DFT results

crystal	system	functional	remark	quadrupole interaction constant C_Q of the ⁷¹Ga nucleus [MHz]
amorphous In-Ga mixed oxide with a molar In-to-Ga ratio of 1:5	Ga atom (bonded to 4 O; 3.56 Å from the defect) at an O vacancy holding one H (charge -1; as H on metal; the missing O was bonded to 1 In and 2 Ga; nearest metals Ga at 1.8 Å, In at 2.1 Å, Ga at 2.1 Å, Ga at 3.4 Å and Ga at 3.6 Å)	HSE06 on r2SCAN geometries	such values missed their lab check; a learned potential made the glass; metals trap two of the electrons, and in HSE06 such forms are almost never as stable as charge +1	19.3
amorphous Ga-Zn mixed oxide with a molar Ga-to-Zn ratio of 5:1	Ga atom (bonded to 4 O; 2.25 Å from the defect) at an O vacancy (charge +2; the missing O was bonded to 3 Ga; nearest metals Ga at 2.3 Å, Ga at 2.3 Å, Ga at 2.9 Å, Ga at 3.0 Å and Zn at 3.3 Å)	LAK on r2SCAN geometries	such values missed their lab check; a learned potential made the glass; includes a lasting rearrangement of the glass	35.3